First-principles data

r2SCAN predicts that the Σ3 (111)[1-10] symmetric tilt grain boundary in bcc Mo (pulled along its normal at 0 K with the lateral lattice held, 30-site bicrystal 4.5 Å across at its narrowest with boundaries 14 Å apart, 520 eV cutoff, strain counted from the clean bicrystal's length) has a distance between the Mo-Mo neighbours that the load stretches most (at 0% strain) of 2.86 Å and a radius of the largest void, to the nearest nucleus (at 0% strain) of 2.1 Å.